{"formula": "orthorhombic Mn5Pt7", "sg": "Pmmm", "xc": "r2SCAN meta-GGA", "remark": "the magnetic order is undecided", "maximum on-site magnetic moment [μB]": 4.08, "saturation magnetization [T]": 0.00, "magnitude of the spin polarization at the Fermi level [%]": 0.00, "energy advantage of parallel spin alignment over the best alternative arrangement [meV per magnetic atom]": -150}
{"formula": "rhombohedral K2BaMo2O8 (11-20)", "sg": "R-3m", "xc": "r²SCAN+rVV10", "surface energy per unit area [J m-2]": 0.54}
{"formula": "trigonal CaMn(CO3)2", "sg": "P-3", "xc": "r²SCAN+U", "G [GPa]": 26, "modulus of elasticity [GPa]": 64}
{"formula": "BSO4F", "sg": "R3", "xc": "HSE06 hybrid DFT", "calculated band-gap energy [eV]": 9.05}
{"formula": "monoclinic Li2HfWN4", "sg": "Pc", "xc": "r2SCAN meta-GGA", "hydrostatic piezoelectric charge coefficient [pC/N]": 9.7, "max. piezoelectric shear coefficient d_shear [pC/N]": 28.6, "k²_max (thickness-shear mode) [%]": 18.4}
{"formula": "monoclinic NaTaSi2O7", "sg": "Pc", "xc": "r2SCAN meta-GGA", "D_calc [g/cc]": 4.13, "cohesive energy of the solid [eV atom⁻¹]": 6.43}
{"formula": "tetragonal V2Mo (110)", "sg": "I4/mmm", "xc": "r2SCAN meta-GGA", "workfunction [eV]": 4.75}
{"formula": "RbHfNOF6", "sg": "P3m1", "xc": "r²SCAN+rVV10", "mean atomic volume [A^3/atom]": 15.2}